Calculated properties

Crystal, Space group, Case, Functional, "Schottky barrier height for electrons φBn at the GaN(101̄0) contact, calculated with r2SCAN and HSE06 band-edge positions [eV]", "ΦBp on GaN(101̄0) (r2SCAN, HSE06 band edges) [eV]"
MgTa4N3, R-3m, partner: GaN(10-10), r²SCAN with HSE06's edges, 2.01, 1.19
In₂PdRu₂Hf, P4/mmm, partner: GaN(10-10), r²SCAN with HSE06's edges, 1.42, 1.78